[r²SCAN] cubic double perovskite strontium aluminum tantalate, (110)-plane biaxial strain: +3%, cell clamped out of plane: average nearest-neighbor distance ⟨d_NN⟩ = 2.124 Å, shortest center-to-vertex distance in the O coordination polyhedron = 1.949 Å, largest O–ligand distance in the first coordination shell = 2.015 Å
[r²SCAN] MoTaN (space group P4/nmm), using the ZrTaN cell parameters: average nearest-neighbor distance ⟨d_NN⟩ = 2.102 Å, avg. NN distance at the Mo site (5 neighbors) = 2.340 Å
[r²SCAN] RaMgPH (space group P3m1), (0001)-plane biaxial strain: +1%, cell clamped out of plane: average nearest-neighbor distance ⟨d_NN⟩ = 2.280 Å, shortest center-to-vertex distance in the Mg coordination polyhedron = 1.906 Å, largest Mg–ligand distance in the first coordination shell = 1.906 Å
[r²SCAN] MgAg2Cu (space group I4/mmm), +2.4% biaxial strain in the (110) plane, other dimensions held: average nearest-neighbor distance ⟨d_NN⟩ = 2.857 Å, shortest center-to-vertex distance in the Mg coordination polyhedron = 2.857 Å, largest Mg–ligand distance in the first coordination shell = 2.939 Å
[PBEsol] WGe (space group P213), -4.5% uniaxial strain along [111], other dimensions held: average nearest-neighbor distance ⟨d_NN⟩ = 2.462 Å, shortest center-to-vertex distance in the Ge coordination polyhedron = 2.417 Å, largest Ge–ligand distance in the first coordination shell = 3.086 Å
[r²SCAN] Y4AgCd (space group P4/mmm), using the Y4AgIn cell parameters: average nearest-neighbor distance ⟨d_NN⟩ = 3.192 Å, avg. NN distance at the Cd site (12 neighbors) = 3.356 Å
[r²SCAN] V2PdSi2 (space group Immm), using the Ti2PdSi2 cell parameters: average nearest-neighbor distance ⟨d_NN⟩ = 2.461 Å, avg. NN distance at the V site (15 neighbors) = 2.957 Å
[r²SCAN] V4Ni (space group C2/m), (001)-plane biaxial strain: +3%, cell clamped out of plane: average nearest-neighbor distance ⟨d_NN⟩ = 2.465 Å, shortest center-to-vertex distance in the Ni coordination polyhedron = 2.465 Å, largest Ni–ligand distance in the first coordination shell = 3.007 Å
[HSE06] Y2In2GaN5 (space group R-3m), (10-10)-plane biaxial strain: -2.25%, cell clamped out of plane: average nearest-neighbor distance ⟨d_NN⟩ = 2.267 Å, shortest center-to-vertex distance in the N coordination polyhedron = 2.182 Å, largest N–ligand distance in the first coordination shell = 2.340 Å
[r2SCAN+D3(BJ)] Tl2O2ClI (space group Pmm2), +3.6% biaxial strain in the (001) plane, other dimensions held: average nearest-neighbor distance ⟨d_NN⟩ = 2.448 Å, shortest center-to-vertex distance in the O coordination polyhedron = 2.257 Å, largest O–ligand distance in the first coordination shell = 2.397 Å
[HSE06] ordered In0.4Al0.6P0.8Sb0.2 (space group R3m), (11-20)-plane biaxial strain: +2%, cell clamped out of plane: average nearest-neighbor distance ⟨d_NN⟩ = 2.483 Å, shortest center-to-vertex distance in the Al coordination polyhedron = 2.395 Å, largest Al–ligand distance in the first coordination shell = 2.704 Å
[r²SCAN] Ti3CuN2 (space group P63/mmc), on the lattice of Ti3ZnN2: average nearest-neighbor distance ⟨d_NN⟩ = 2.195 Å, avg. NN distance at the Cu site (12 neighbors) = 2.887 Å
[r²SCAN] BaLaZr2O6 (space group P4/mmm), on the lattice of BaLaTi2O6: average nearest-neighbor distance ⟨d_NN⟩ = 2.135 Å, avg. NN distance at the Zr site (6 neighbors) = 1.986 Å
[r²SCAN] IrAlS (space group Pmn21), using the IrGaS cell parameters: average nearest-neighbor distance ⟨d_NN⟩ = 2.350 Å, avg. NN distance at the Al site (6 neighbors) = 2.639 Å
[r²SCAN] Ti4TaAg3Al2 (space group P4mm), using the Ti4TaRu3Al2 cell parameters: average nearest-neighbor distance ⟨d_NN⟩ = 2.689 Å, mean distance between the Ag site and its first-shell neighbors = 2.794 Å
[r2SCAN+rVV10] V3MoSe2Te6 (space group P3m1), on the lattice of W3MoSe2Te6: average nearest-neighbor distance ⟨d_NN⟩ = 2.650 Å, avg. NN distance at the V site (6 neighbors) = 2.630 Å
[r²SCAN] Ba2NiCuAs2 (space group P-6m2), using the Ba2NiAuAs2 cell parameters: average nearest-neighbor distance ⟨d_NN⟩ = 2.821 Å, avg. NN distance at the Cu site (3 neighbors) = 2.519 Å
[HSE06] NaCl-type barium oxide, shear strain of +3% between the [001] and [110] directions: average nearest-neighbor distance ⟨d_NN⟩ = 2.765 Å, shortest center-to-vertex distance in the Ba coordination polyhedron = 2.765 Å, largest Ba–ligand distance in the first coordination shell = 2.765 Å
[r²SCAN] W2CuPd3 (space group Pmm2), using the W2PtPd3 cell parameters: average nearest-neighbor distance ⟨d_NN⟩ = 2.686 Å, avg. NN distance at the Cu site (12 neighbors) = 2.741 Å
[r2SCAN+D3(BJ)] ordered Hf0.5Ti0.5SeTe (space group P-3m1), uniaxially strained by +1.5% along [11-20], zero transverse strain: average nearest-neighbor distance ⟨d_NN⟩ = 2.719 Å, shortest center-to-vertex distance in the Hf coordination polyhedron = 2.843 Å, largest Hf–ligand distance in the first coordination shell = 2.852 Å
[r²SCAN] BeMg3Se4 (space group I-42m), using the BeMg3S4 cell parameters: average nearest-neighbor distance ⟨d_NN⟩ = 2.263 Å, mean distance between the Se site and its first-shell neighbors = 2.154 Å
[HSE06] cubic Na3Sb (space group Fm-3m), +1% uniaxial strain along [001], other dimensions held: average nearest-neighbor distance ⟨d_NN⟩ = 3.238 Å, shortest center-to-vertex distance in the Sb coordination polyhedron = 3.238 Å, largest Sb–ligand distance in the first coordination shell = 3.238 Å
[r²SCAN] CaPtSi2 (space group P63/mmc), using the CaNiSi2 cell parameters: average nearest-neighbor distance ⟨d_NN⟩ = 2.504 Å, avg. NN distance at the Pt site (6 neighbors) = 2.374 Å
[r²SCAN] NbCo5 (space group Cmmm), using the NbIr5 cell parameters: average nearest-neighbor distance ⟨d_NN⟩ = 2.677 Å, avg. NN distance at the Co site (12 neighbors) = 2.741 Å
[r²SCAN] rhenium diboride (space group R-3m), (10-10)-plane biaxial strain: +1.6%, cell clamped out of plane: average nearest-neighbor distance ⟨d_NN⟩ = 1.926 Å, shortest center-to-vertex distance in the Re coordination polyhedron = 2.187 Å, largest Re–ligand distance in the first coordination shell = 2.529 Å
[PBEsol] ZnScSe2 (space group P4/mmm), using the MgScSe2 cell parameters: average nearest-neighbor distance ⟨d_NN⟩ = 2.705 Å, avg. NN distance at the Zn site (6 neighbors) = 2.717 Å
[r²SCAN] RbHgInBr6 (space group P312), using the CsHgInBr6 cell parameters: average nearest-neighbor distance ⟨d_NN⟩ = 2.824 Å, avg. NN distance at the Rb site (6 neighbors) = 3.619 Å
[r²SCAN] LaPtIn3 (space group I4mm), +2% biaxial strain in the (001) plane, other dimensions held: average nearest-neighbor distance ⟨d_NN⟩ = 2.847 Å, shortest center-to-vertex distance in the In coordination polyhedron = 2.634 Å, largest In–ligand distance in the first coordination shell = 3.264 Å
[PBEsol] CaPt5 (space group P6/mmm), using the CePt5 cell parameters: average nearest-neighbor distance ⟨d_NN⟩ = 2.734 Å, avg. NN distance at the Ca site (18 neighbors) = 3.320 Å
[r²SCAN] TaHfWMo (space group F-43m), on the lattice of TaNbWMo: average nearest-neighbor distance ⟨d_NN⟩ = 2.791 Å, avg. NN distance at the Hf site (8 neighbors) = 2.791 Å
[r²SCAN] Cu2ZnI4 (space group I-42m), +2% uniaxial strain along [100], other dimensions held: average nearest-neighbor distance ⟨d_NN⟩ = 2.626 Å, shortest center-to-vertex distance in the I coordination polyhedron = 2.624 Å, largest I–ligand distance in the first coordination shell = 2.638 Å
[r²SCAN] ordered Sn0.25Si0.75 (space group P3m1), (0001)-plane biaxial strain: +1.5%, cell clamped out of plane: average nearest-neighbor distance ⟨d_NN⟩ = 2.441 Å, shortest center-to-vertex distance in the Sn coordination polyhedron = 2.551 Å, largest Sn–ligand distance in the first coordination shell = 2.620 Å